Simulation summary

Within PBEsol, the point defect Mg_Ag in AgSrAs (space group P63/mmc, #194) (1 out of 8) is found to have a theoretical occupied-unoccupied gap of 0.000 eV.

In2Sc3N5 (space group Immm, #71) was studied in RPBE, where its theoretical electronic band gap equals 1.07 eV.

Within LAK, Sn2GeSiO8 (space group C2, #5) (remark: doubtful: it includes the strain energy of another functional's geometry) is found to have a formation energy of -2.00 eV atom⁻¹.

Within LDA, the point defect Pb_Mo (next to 4 Mo and 4 W) in Mo2W (space group C2/m, #12) (1 out of 24) is found to have a density of states N(E) averaged over approximately EF ± 0.4 eV of 0.581 states/eV per atom.

A freestanding sheet of Sn5MgO6 (space group Cm, #8) (2 layers thick) was studied in LDA (remark: doubtful), where its EA equals 3.54 eV.

AlPO4 (space group P21, #4) was studied in LAK, where its theoretical minimum direct energy gap equals 5.734 eV.

The (11-20) face of SrBaF4 (space group R-3m, #166) (film 6.5 angstroms in thickness) was studied in HSE06@PBE, where its ionization potential equals 7.97 eV.

Al2GaScN4 (space group Pm, #6) (biaxial ε∥ = +3% in (010) ∥ {11-20}_hex of the parent lattice) was studied in vdW-DF-cx, where its theoretical largest energy gap near the Fermi level equals 2.865 eV and its theoretical occupied-unoccupied gap equals 2.865 eV.

Within PBE, the (110) surface of MnNi2 (space group I4/mmm) (3.7 Å film) is found to have a density of states N(E) averaged over approximately EF ± 0.2 eV of 1.192 states/eV per atom, a DOS spin polarization near EF of -48.46 % and a highest spin moment of any atom of 3.714 μ_B.

The (001) face of beta-Hg (film 13.3 angstroms in thickness) was studied in PBEsol, where its surface formation energy equals 0.38 J m-2.

Within PBE, a freestanding sheet of SnHfSe4 is found to have a density of states N(E) averaged over approximately EF ± 0.4 eV of 0.212 states/eV per atom.

Lu substituting for La in LaPd2In (space group P63/mmc) (1 in 8) was studied in PBEsol, where its density of states N(E) averaged over approximately EF ± 0.4 eV equals 0.526 states/eV per atom.